First-principles data

Task: estimate the GGA-PBEsol result for Y3TiCo8 (space group R3m) (at p = 5 GPa).
Answer: total magnetic moment per atom 0.0 Bohr magnetons per atom

Q: What does r²SCAN give for ScAuIn5 (space group P4/mmm) (uniaxial strain ε = -1% along [001])?
A: The computed band gap is 0.0 eV.

Task: estimate the r²SCAN result for Au6In5 (space group C2/m).
Answer: unit-cell parameter a 28.80 Å, cell length b 4.458 Å, c-axis length 3.643 Å, density 12.52 g/cc, average nearest-neighbor distance 2.761 Å and β (conventional cell) 95.49 °

Q: What does GGA-PBEsol give for FePt3Ni12 (space group P4/mmm) (at 6 GPa)?
A: The atomic volume is 11 Å³/atom.

Task: estimate the SevenNet-l3i5 (machine-learned potential) result for PuAl2 (space group P6/mmm) (remark: not the ground state; without LO-TO splitting).
Answer: highest optical phonon frequency at Γ 486 1/cm

Task: estimate the r2SCAN+rVV10 result for RuCo2NiIrAl5 (space group Amm2).
Answer: heat of formation -0.7 eV/atom

Q: What does DFT-LDA give for MgZrZn (space group P4/nmm)?
A: The N(E) within ~0.2 eV of EF is 0.552 states/eV per atom.

Task: estimate the GGA-PBEsol result for zircon-type LaVO4 ((001) plane strained biaxially by +2.25%).
Answer: strain-induced change in total energy 7.870 meV/atom and average in-plane normal stress (+ tensile, − compressive) 3.800 GPa

Q: What does r²SCAN give for SnGaBr5 (space group Immm)?
A: The atomic volume is 33 Å³/atom.

Q: What does GGA-PBEsol give for AgCu2BiF8 (space group I-4) (-3.6% strain along the [110] axis, no transverse cell relaxation)?
A: The strain-induced change in total energy is 10.27 meV/atom and the uniaxial stress (+ tensile, − compressive) is -6.016 GPa.

Q: What does OFR2 give for MoRh (space group P4/mmm) (-0.8% biaxial strain in the (001) plane)?
A: The atomic volume is 14 Å³/atom.

Q: What does TPSS give for Al5NAs2Sb2 (space group Cm)?
A: The optical reflectivity at a wavelength of 589 nm is 31.38 %, the n(589 nm) is 3.509, the optical extinction coefficient at a wavelength of 589 nm is 0.348, the n(193 nm) is 1.170 and the optical extinction coefficient at a wavelength of 193 nm is 2.405.

Q: What does GGA-PBEsol give for Pb2Cu2CoO2S2 (space group I4/mmm)?
A: The N(E) within ~0.2 eV of EF is 0.511 states/eV per atom, the spin polarization ratio near the Fermi energy is -57.83 % and the largest atomic spin magnetic moment is 1.596 μB.

Task: estimate the MACE-MPA-0 (machine-learned potential) result for Heusler TiRu2Al.
Answer: polycrystalline longitudinal sound velocity 6.475 km/s, aggregate shear-wave velocity VS 3.599 km/s and Debye temperature from elastic wave velocities 492.3 K

Q: What does HSE give for rock-salt PbPo?
A: The computed band gap is 0.6 eV.

Task: estimate the HSE result for CaMgHg2Zn3S7 (space group Cm) (at p = 1.5 GPa).
Answer: longest center-to-vertex distance in the S coordination polyhedron 2.680 Å and ΔV/V -2.345 %